the Ru-Fe compound RuFe₂ in No. 69 was studied in PET-OMat-S (machine-learned potential), where its heat of formation equals 0.2 eV per atom. Within DFT (LDA), PbSb₂Te₄ in No. 166 (remark: doubtful: it includes the strain energy of another functional's geometry) is found to have a heat of formation of -0.2 eV per atom. Within DFT-PBEsol, LuNbO4 in I41/amd is found to have a heat of formation of -3.1 eV per atom. Within PET-MAD-S 1.6 (machine-learned potential), ordered YAl₀.₅In₂.₅ in No. 139 is found to have a heat of formation of -0.5 eV per atom.